First-principles data

With LC-ωPBE-D3(BJ)/SMD//B3LYP-D4 with no outer waters, we obtain for the aqueous conversion of [Mo(C2H3O2)(OH)3(H2O)2] (distorted octahedral, triplet, ligand bound by 1 carboxyl O) to [Mo(C2H3O2)(OH)3(H2O)] (trigonal bipyramidal, triplet, ligand bound by 1 carboxyl O) (balanced by liquid water; ligand, in any protonation state: acetate) (remark: not checked against measurements) a standard Gibbs energy change at 25 °C of -2.8 kJ/mol.
With PBE0-D3(BJ)/SMD//B3LYP-D4 with no outer waters, we obtain for the aqueous conversion of [MoO(C5H7O2)(OH)2(H2O)] (distorted octahedral, doublet, ligand bound by 2 carbonyl O) to [MoO(C5H7O2)(OH)2] (square pyramidal, doublet, ligand bound by 2 carbonyl O) (balanced by liquid water; ligand, in any protonation state: acetylacetonate) (remark: not checked against measurements) a standard Gibbs energy change at 25 °C of -9.7 kJ/mol.
With ωB97M-V/SMD//B3LYP-D4 with no outer waters, we obtain for the aqueous conversion of [Mo(C6H6O7)(OH)2(H2O)] (distorted octahedral, triplet, ligand bound by 1 alcohol OH and 2 carboxyl O, protonated at carboxyl O and coordinated alcohol O) to [MoO(C6H6O7)(H2O)2] (octahedral, singlet, ligand bound by 1 alcohol O and 2 carboxyl O, protonated at carboxyl O ×2) (balanced by liquid water; ligand, in any protonation state: citrate) (remark: not checked against measurements) a standard Gibbs energy change at 25 °C of 1.1 kJ/mol.
Calculations on the aqueous conversion of [Ru(CH2N5)(CH3N5)(OH)2(H2O)2] (octahedral, doublet, ligand bound by 2 ring N, protonated at ring N) to [Ru(CH2N5)2(OH)(H2O)3] (octahedral, doublet, ligand bound by 2 ring N) (balanced by liquid water; ligand, in any protonation state: 5-aminotetrazolate) with ωB97M-V/SMD//B3LYP-D4 with no outer waters (remark: not checked against measurements) yield a standard Gibbs energy change at 25 °C of -1.7 kJ/mol.
Calculations on the aqueous conversion of [Ti(C10H14N2O8)(H2O)2]²⁺ (dodecahedral, singlet, ligand bound by 2 amine N and 4 carboxyl O, protonated at carboxyl O ×2) to [TiO(C10H16N2O8)]²⁺ (capped trigonal prismatic, singlet, ligand bound by 2 amine N and 4 carboxyl O, protonated at carboxyl O ×4) (balanced by liquid water; ligand, in any protonation state: ethylenediaminetetraacetate) with ωB97M-V/SMD//B3LYP-D4 with no outer waters (remark: not checked against measurements) yield a standard Gibbs energy change at 25 °C of 2.9 kJ/mol.
With ωB97M-V/SMD//B3LYP-D4 with no outer waters, we obtain for the aqueous conversion of [VO2(C2H5NO2)2(H2O)]⁺ (trigonal bipyramidal, singlet, ligand bound by 2 carboxyl O, protonated at amine N ×2) to [VO2(C2H5NO2)2]⁺ (tetrahedral, singlet, ligand bound by 2 carboxyl O, protonated at amine N ×2) (balanced by liquid water; ligand, in any protonation state: glycinate) (remark: not checked against measurements) a standard Gibbs energy change at 25 °C of -4.4 kJ/mol.
With r2SCAN-D4/SMD//B3LYP-D4 with no outer waters, we obtain for the aqueous conversion of [La(HO2)2(OH)(H2O)3] (roughly dodecahedral, singlet, ligand bound by 2 O and 2 OH, protonated at coordinated O ×2) to [La(HO2)2(OH)(H2O)4] (dodecahedral, singlet, ligand bound by 2 O and 1 OH, protonated at O and coordinated O) (balanced by liquid water; ligand, in any protonation state: peroxide) (remark: not checked against measurements) a standard Gibbs energy change at 25 °C of 15.1 kJ/mol.
With r2SCAN-D4/SMD//B3LYP-D4 with no outer waters, we obtain for the aqueous conversion of [Hg(C2H3O2)(OH)(H2O)2] (distorted seesaw, singlet, ligand bound by 1 carboxyl O) to [Hg(C2H3O2)(OH)(H2O)] (T-shaped, singlet, ligand bound by 1 carboxyl O) (balanced by liquid water; ligand, in any protonation state: acetate) (remark: not checked against measurements) a standard Gibbs energy change at 25 °C of -7.0 kJ/mol.
Calculations on the aqueous conversion of [Ti(C2H3O2)(H2O)5]²⁺ (pentagonal bipyramidal, doublet, ligand bound by 2 carboxyl O) to [Ti(C2H3O2)(H2O)5]²⁺ (octahedral, doublet, ligand bound by 1 carboxyl O) (ligand, in any protonation state: acetate) with LC-ωPBE-D3(BJ)/SMD//B3LYP-D4 with no outer waters (remark: not checked against measurements) yield a standard Gibbs energy change at 25 °C of -3.0 kJ/mol.
Calculations on the aqueous conversion of [La(SO4)2(H2O)7]⁻ (capped square antiprismatic, singlet, ligand bound by 2 sulfuryl O) to [La(SO4)2(H2O)5]⁻ (capped trigonal prismatic, singlet, ligand bound by 2 sulfuryl O) (balanced by liquid water; ligand, in any protonation state: sulfate) with LC-ωPBE-D3(BJ)/SMD//B3LYP-D4 with no outer waters (remark: not checked against measurements) yield a standard Gibbs energy change at 25 °C of -13.0 kJ/mol.
Calculations on the aqueous conversion of [Hg(C2H3N3)2(H2O)3]²⁺ (distorted square pyramidal, singlet, ligand bound by 2 ring N, protonated at ring N ×2) to [Hg(C2H3N3)2(H2O)]²⁺ (T-shaped, singlet, ligand bound by 2 ring N, protonated at ring N ×2) (balanced by liquid water; ligand, in any protonation state: 1,2,4-triazole) with PBE0-D3(BJ)/SMD//B3LYP-D4 with no outer waters (remark: not checked against measurements; a structure keeps a stray imaginary mode) yield a standard Gibbs energy change at 25 °C of -10.9 kJ/mol.
With LC-ωPBE-D3(BJ)/SMD//B3LYP-D4 with no outer waters, we obtain for the aqueous conversion of [Pb(H3SiO4)(OH)(H2O)2] (seesaw, singlet, ligand bound by 1 O, protonated at O ×3) to [Pb(H3SiO4)(OH)(H2O)] (trigonal pyramidal, singlet, ligand bound by 1 O, protonated at O ×3) (balanced by liquid water; ligand, in any protonation state: silicate) (remark: not checked against measurements) a standard Gibbs energy change at 25 °C of -8.1 kJ/mol.